DFT results

amorphous InGaZnO4 (cooled at 270 K/ps), Ga atom (bonded to 4 O; 3.38 Å from the defect) at interstitial H (charge -1; as a hydroxyl; nearest metals Zn at 2.5 Å, Ga at 2.8 Å, In at 2.9 Å, Zn at 3.0 Å and Ga at 3.1 Å) by r2SCAN (remark: not checked against measurements; a learned potential made the glass; metals trap two of the electrons, and in HSE06 such forms are almost never as stable as charge +1; includes a lasting rearrangement of the glass; without the cell's charged background, about 0.2 eV higher per unit of positive charge; with the core hole its sign may differ) → initial-state Ga 1s core-level binding energy shift relative to the Ga average in the defect-free film -0.05 eV, initial-state ΔBE(Ga 1s) vs. the same atom without the defect -0.01 eV